Computed values

[GGA-PBEsol] NbRuSi (space group P-6m2, hexagonal), biaxially strained by +1% in the (10-10) plane: lowest zone-centre optic mode frequency (negative when imaginary) = 128.9 cm-1
[GGA-PBEsol] CrB-type scandium monosilicide: lowest zone-centre optic mode frequency (negative when imaginary) = 187.5 cm-1
[r²SCAN] SrHfAu2 (space group P4/mmm, tetragonal): lowest zone-centre optic mode frequency (negative when imaginary) = 64.56 cm-1
[GGA-PBEsol] In2GaN3 (space group P3m1): lowest zone-centre optic mode frequency (negative when imaginary) = 69.56 cm-1, mean phonon thermal conductivity κ_ph at a temperature of 300 K = 59.67 W m-1 K-1, lattice contribution to the thermal conductivity normal to the c axis at 300 K = 62.34 W m-1 K-1, c-axis lattice thermal conductivity at 300 K = 54.32 W m-1 K-1, average lattice thermal conductivity of the isotopically pure crystal at 300 K = 61.08 W m-1 K-1
[SevenNet-l3i5 (machine-learned potential)] Cd3HgTe4 (space group Pm, monoclinic): lowest zone-centre optic mode frequency (negative when imaginary) = 20.31 cm-1
[PET-MAD-S 1.6 (machine-learned potential)] CuAl2-type Ta2Ni (space group I4/mcm, tetragonal), biaxially strained by +3% in the (001) plane: lowest zone-centre optic mode frequency (negative when imaginary) = 95.41 cm-1
[SevenNet-0 (machine-learned potential)] CuSc2O (space group R3m, rhombohedral), +3% (0001) biaxial strain, out-of-plane dimension fixed: lowest zone-centre optic mode frequency (negative when imaginary) = 120.7 cm-1
[BEEF-vdW] titanium trialuminide (TiAl3) (space group Pmmm, orthorhombic): lowest zone-centre optic mode frequency (negative when imaginary) = 108.5 cm-1